HfTi2VSi8 [No. 6] by r2SCAN -> mean V-site bond distance (CN = 10) 2.635 Å
ordered WVGe1.5Si2.5 [No. 6] by r2SCAN -> mean V-site bond distance (CN = 10) 2.609 Å
PtVGeSi [No. 6] by PBEsol -> mean V-site bond distance (CN = 10) 2.675 Å